(2×2)-O_hcp/Ru(0001) at θ_O = 0.25, surface O atom (bonded to 3 Ru, and to W of the adsorbate; 0.1 Å above the adsorbate-free surface's top heavy atom) beside intact adsorbed WCl5, surface coverage 0.99 nm⁻²; r2SCAN+rVV10; smallest bond length d(O–Ru): 2.02 Å; length of the longest oxygen–ruthenium bond: 2.07 Å; substrate–adsorbate bond distance d(O–W): 2.01 Å